DFT results

Q: What does r2SCAN meta-GGA give for MnCo2GaN [P4/mmm]?
A: The mass per unit volume is 7.82 g/cm^3.

Task: estimate the r2SCAN+rVV10 result for SbSeCl [Pnma, #62].
Answer: Sb–Se nearest-neighbor distance 2.63 angstrom and Sb–Cl nearest-neighbor distance 2.81 angstrom